Cd3Zn2S3Se2 [Cm] by optB88-vdW → CBM effective mass 0.10 m₀
Sc2Ge2Se5 [P-3m1] by PBE → CBM effective mass 0.24 m₀
Ge₄S₂SeTe [Pm] by rev-vdW-DF2 (remark: doubtful) → CBM effective mass 0.44 m₀
TaBiSr₂O₆ [Pmm2] by r2SCAN → CBM effective mass 2.56 m₀
ZnMgSe₂ [R3m] by LDA → CBM effective mass 0.12 m₀
Ti₂SSe₃, isolated sheet by PBEsol (remark: doubtful) → CBM effective mass 0.63 m₀
Sr2TiSnO6 [I4/m], +0.75% uniaxial strain along [001] by LDA → CBM effective mass 0.57 m₀
GaB₄N₅ [R3m], -1% biaxial strain parallel to (10-10) by r²SCAN+rVV10 → CBM effective mass 0.47 m₀
Pb₂ZrBaO₇ [Imma] by PBE → CBM effective mass 0.27 m₀
ZrAl₂SrO₆ [P4/mmm], under 4 GPa pressure by r²SCAN+D3(BJ) → CBM effective mass 0.63 m₀
GaIn₂P₃ [Imm2], +1.5% [100] uniaxial strain by PBE+D3 → CBM effective mass 0.06 m₀
Al₃GaP₃As [Cm], +1% biaxial strain parallel to (001) by PBE → CBM effective mass 0.40 m₀
SiGe [P3m1], under 4 GPa pressure by LDA → CBM effective mass 0.33 m₀
BaSrPbSnO6 [P3m1] by PBE+U → CBM effective mass 0.44 m₀
Al₂YLaO₆ [Imm2] by PBEsol → CBM effective mass 0.79 m₀
MgZnO2 [P3m1] by PBE+D3 → CBM effective mass 0.26 m₀
LaYO3 [P3m1] by PW91 → CBM effective mass 1.03 m₀
AgCsO [I4/mmm] by PBE+D3(BJ) → CBM effective mass 0.39 m₀
SnZnO₂ [P4mm] by PBE+D3(BJ) (remark: doubtful) → CBM effective mass 0.32 m₀
WCa₂TeO₈ [I-4], -2% biaxial strain parallel to (100) by PBEsol → CBM effective mass 1.06 m₀
Si₅Ge₃ [P-43m], under 2 GPa pressure by PBEsol → CBM effective mass 0.30 m₀
Na2La2Ti3O10 [I4/mmm], +4.5% biaxial strain in the (001) plane, other dimensions held by PBEsol → CBM effective mass 0.66 m₀
SnGeSi₂O₈ [Cmm2] by rSCAN → CBM effective mass 0.33 m₀
brannerite-type V₂ZnO₆, -3.6% strain along [010], no Poisson relaxation by PBEsol (remark: doubtful) → CBM effective mass 1.42 m₀